At the DFT (r2SCAN) level, a H interstitial (H_i) in CaF2 (Fm-3m) (charge +1, atom: F with 1 H at 1.13 Å, 1 F at 2.26 Å and 4 Ca at 2.51 to 2.55 Å, 1.1 Å from the defect) shows a ground-state Bader charge of F of -0.81 e and a shift in the QTAIM atomic charge of F from its value in the defect-free crystal of 0.04 e.
According to binary-encounter-Bethe (BEB) theory on Hartree-Fock orbitals with an ωB97M-V threshold, gaseous Ru(CO)4(PMe3) (name: tetracarbonyl(trimethylphosphine)ruthenium) (remark: not checked against measurements; Hartree-Fock's electronic state may differ from DFT's) has an electron-impact total ionization cross section (TICS) at 8 eV of 0.150 Å², an electron-impact total ionization cross section (TICS) at 10 eV of 0.914 Å², an electron-impact total ionization cross section (TICS) at 12 eV of 1.77 Å², an electron-impact total ionization cross section (TICS) at 15 eV of 3.49 Å², an electron-impact total ionization cross section (TICS) at 20 eV of 7.96 Å² and an electron-impact total ionization cross section (TICS) at 30 eV of 16.5 Å².
At the hybrid DFT (HSE06) level, Cu on Ga's site in zinc-blende GaP (F-43m) (remark: less sure for a partly filled d or f shell; this method missed its lab check) shows an E(-1/0) - E_VBM of 0.33 eV, an E_CBM - E(-1/0) of 1.93 eV, an E(-2/-1) - E_VBM of 0.89 eV and an E_CBM - E(-2/-1) of 1.37 eV. In experiments on GaP (F-43m), the defect level above the valence band is 0.68 eV (for Cu, acceptor) and the defect level above the valence band is 580 meV (for Cu, acceptor).
According to PBEsol on r²SCAN+rVV10 geometries, perovskite-structured SrZrO3 ((001) film at -1% biaxial strain, space group P21/m, pseudocubic axes a ≤ b) (remark: not checked against measurements) has an average BEC of Sr along a of 2.50 e, a mean Born charge of strontium in the b direction of 2.44 e, a mean Born effective charge Z*cc of Sr of 2.54 e, an average BEC of Zr along a of 5.97 e, a mean Born charge of zirconium in the b direction of 5.97 e and a mean Born effective charge Z*cc of Zr of 5.87 e.
At the ωB97M-V//ωB97X-D3(BJ) level, the dissociation of gaseous MoHF3⁺ into MoF3 and H⁺ (remark: not checked against measurements) shows a dissociation energy at 0 K of 6.33 eV.
According to transition-state theory on optB88-vdW//r²SCAN+rVV10, the reaction O-H* + HfCp(NMe2)3 → O-Hf(NMe2)3* + CpH (HfCp(NMe2)3 = (cyclopentadienyl)tris(dimethylamido)hafnium) on amorphous SiO2 surface with an OH density of 4.1 nm⁻² (1.45 nm² cell, gas at 10 Pa) (remark: r2SCAN+rVV10 missed its lab check on sticking probabilities; a lower path may exist; includes a surface proton's move; one patch of a glass that a learned potential made; the slab has a lower form; with estimated vibrations) has a log10(net TOF / s⁻¹) at 150 °C, without competing reactions of -6.5, a log10(net TOF / s⁻¹) at 250 °C, without competing reactions of -5.7, a log10(net TOF / s⁻¹) at 350 °C, without competing reactions of -5.6 and a log10(net TOF / s⁻¹) at 450 °C, without competing reactions of -5.5.
At the PBE0-D3(BJ)//ωB97X-D3(BJ) level, the gas-phase dissociative electron attachment e⁻ + MoCpMe2 → MoCpMe⁻ + CH3 (remark: not checked against measurements; a ground state's spin is unsure) shows a thermodynamic threshold energy at 0 K of 1.96 eV.
According to DFT (r2SCAN), an O atom (neighbours Zn at 1.92 Å (which has 3 O), Zn at 1.98 Å (4 O), Zn at 2.02 Å (4 O), In at 2.20 Å (6 O); 3.52 Å from the defect) at an O vacancy (charge +1; the missing O was bonded to 4 Zn; nearest metals Zn at 2.0 Å, Zn at 2.1 Å, Zn at 2.2 Å, Zn at 3.2 Å and Zn at 3.3 Å) in amorphous InGaZnO_x (In/Ga/Zn molar ratio 1/1/4) (remark: not checked against measurements; a learned potential made the glass; this form is never the stable one in HSE06) has an A_iso(¹⁷O) of -22.5 MHz, a smallest-magnitude ¹⁷O A-tensor principal component of -17.0 MHz, a ¹⁷O hyperfine tensor eigenvalue of second-largest magnitude of -17.2 MHz and a principal ¹⁷O HFCC (largest in magnitude) of -33.4 MHz.
According to ωB97M-V//ωB97X-D3(BJ), gaseous SiCl3SiHCl (remark: not checked against measurements) has an EA_adiab of 2.98 eV.
According to vdW-DF2, H2S on unpassivated, bare W(110) (coverage 0.88 per nm², intact) (remark: the same calculation in r2SCAN+rVV10 missed its lab check; at best metastable, as a reacted form is lower in r2SCAN+rVV10) has an adsorption energy (negative if bound) of -0.55 eV.
According to optB86b-vdW on r²SCAN geometries, Au on N's site in Ti2N (P42/mnm) (rich limits set by the pure elements or spontaneous vacancies, ignoring other compounds) (remark: not checked against measurements) has a dissolution energy of Au from bulk Au (Ti-rich) of 3.71 eV and a dissolution energy of Au from bulk Au (N-rich) of 8.06 eV.
At the LAK on r²SCAN geometries level, an O atom (bonded to 2 In and 1 Ga; 2.72 Å from the defect) at interstitial H (charge +1; as a hydroxyl; nearest metals In at 2.8 Å, Ga at 2.9 Å, In at 2.9 Å, In at 3.1 Å and In at 3.1 Å) in amorphous In-Ga mixed oxide with a molar In-to-Ga ratio of 3:1 (remark: such values missed their lab check; a learned potential made the glass; includes a lasting rearrangement of the glass) shows a ¹⁷O C_Q of 4.46 MHz.